Computed values

r²SCAN predicts that VO2 (Fmm2) has a net magnetic moment μ of 0.28 μB/atom.